r²SCAN+rVV10 run on Hf(NEtMe)4 adsorbed on chlorinated monoclinic HfO2(-111), with 2.3 terminal Cl and 6.9 bridging Cl per nm², molecular adsorption, coverage 0.76 nm⁻² finished: shortest nonbonded distance from adsorbate H to surface Cl = 2.77 Å